DFT results

La2Ru3Sn5 [Ibam, #72] by r2SCAN -> plasma frequency 1.38 eV, rms Fermi velocity 2.89 ×10⁵ m/s, resistivity times mean free path 81.5 ×10⁻¹⁶ Ω m², lowest plasma frequency 0.97 eV, highest plasma frequency 1.76 eV, resistivity times mean free path along best axis 55.6 ×10⁻¹⁶ Ω m²
HfPt9Al2 [P4/mmm, #123] by r2SCAN -> mean Bader basin volume (Hf) 11.1 Å³, mean Bader basin volume (Pt) 17.8 Å³, mean Bader basin volume (Al) 5.4 Å³